Computed values

* BaPbSn2O6 in Amm2, No. 38, -4.5% biaxial strain parallel to (100): PET-OMat-S (machine-learned potential) atomic volume 13.7 Å³ per atom
* In2Ga2SSe3 in P3m1, No. 156, -1% biaxial strain parallel to (0001): PET-OMat-S+D3(BJ) (machine-learned potential) atomic volume 25.7 Å³ per atom
* Ge3SiO8 in C2/m, No. 12, +1.5% strain applied along the [100] axis: rigid-ion Morse (force field) atomic volume 9.2 Å³ per atom
* Pb2TiTaO6 in P4/mmm: PBE atomic volume 13.1 Å³ per atom